DFT (LDA) gives C₁₈H₁₂CuS₁₂ (P1̄) a density of states N(E) averaged over approximately EF ± 0.4 eV of 0.138 states/eV per atom.

HSEsol gives ordered Mg₀.₂Cd₀.₈S₀.₆Te₀.₁Se₀.₃ (Pm) a theoretical smallest direct gap of 1.553 eV.